Ca$_2$SnGeTe$_4$ (space group P2/m) by GLLB-SC → theoretical band gap 1.90 eV
TiSiO$_4$ (space group Pmc2$_1$) by PBEsol → heat of formation -2.90 eV per atom
Mg$_2$Cd$_2$S$_3$Te (space group R3m) by vdW-DF3-opt2 → heat of formation -0.93 eV per atom
Sc$_2$IrPd (space group P4/mmm) by r²SCAN (remark: doubtful: differences from other cells or methods may come from unequal k-meshes, smearings or other settings; without LO-TO splitting) → maximum zone-center phonon frequency (no LO-TO splitting) 299 cm^-1
GaAlPSb (space group R3m) by LDA → V/N 23.7 Å³ per atom
Cd3Hg2ZnS6 (space group P3m1) by MS0 → V/N 24.8 Å³ per atom
TiIrAl$_5$ (space group P4/mmm) by r²SCAN → theoretical band gap 0.00 eV
MgCd$_2$HgTe$_4$ (space group P$\bar{4}$2m), under 3 GPa pressure by HISS → theoretical band gap 1.99 eV
Ir$_2$Ni (space group Immm) by r²SCAN → softest optical mode frequency at q = 0 (negative if unstable) 149.3 cm^-1, e-ph coupling constant 0.371, electron MFP at 300 K 5.952 nm
CaB$_2$SiO$_6$ (space group R$\bar{3}$) by HSE06 → heat of formation -2.79 eV per atom
ZrTiCu4In2 (space group P4/mmm) by AM05 → electronic density of states near the Fermi level (within about 0.2 eV) 0.418 states/eV per atom
AlTe (space group Fm$\bar{3}$m), uniaxial strain ε = -1.5% along [001] by vdW-DF-C09 → theoretical band gap 0.00 eV
LuGaB2O6 (space group R-3) by PBEsol → direction-averaged hole mass m$_h$ (harmonic mean) 1.780 m₀, Hill-averaged shear modulus G$_H$ 82.18 GPa, polycrystalline Young's modulus (Hill) 213.5 GPa, elastic constant C$_{11}$ 353.7 GPa, elastic constant C$_{12}$ 138.9 GPa
BaMgAsH (space group P3m1) by mBEEF → heat of formation -0.94 eV per atom
In2GaAsBi2 (space group I-4m2) by r²SCAN → heat of formation -0.13 eV per atom
MoRuHg (space group I4mm), on the lattice of MoRuAu by PBEsol (remark: without LO-TO splitting) → maximum zone-center phonon frequency (no LO-TO splitting) 242 cm^-1
LaY4Cu (space group P4/mmm), on the lattice of LaY4Ag by HSE06 → theoretical band gap 0.00 eV
TiSiC$_2$ (space group P3m1), under 12 GPa pressure by TASK → theoretical lowest direct bandgap 1.359 eV
KLa$_2$NbO$_6$ (space group C2/m), biaxial ε$_∥$ = +2%, (001) plane by HSE06 → a 13.00 Å, lattice parameter b 5.895 Å, c lattice constant 8.796 Å, ρ 5.201 g/cc, nearest-neighbor distance averaged over all atoms 2.133 Å, shortest K nearest-neighbour distance 2.666 Å
Zr$_2$Ru (space group I4/mmm) by LDA (VWN) → electronic density of states near the Fermi level (within about 0.2 eV) 0.988 states/eV per atom, average electron speed at the Fermi level 3.274 10⁵ m/s
Mg$_2$HgP$_2$ (space group P3m1) by MN15 → theoretical lowest direct bandgap 2.387 eV
MnPt$_5$ (space group Cmmm) by HSE06 → polycrystalline P-wave velocity 4.360 km/s, v$_t$ (polycrystal) 2.233 km/s, Debye temperature derived from elastic moduli 301.2 K
Rb2CaCdF6 (space group Fm-3m) by SevenNet-l3i5+D3(BJ) (machine-learned potential) → polycrystalline P-wave velocity 4.642 km/s, v$_t$ (polycrystal) 2.535 km/s, Debye temperature derived from elastic moduli 321.5 K
Ag2ZnPbTe4 (space group I-42m), at 3 GPa by PET-OMat-S (machine-learned potential) → V/N 31.6 Å³ per atom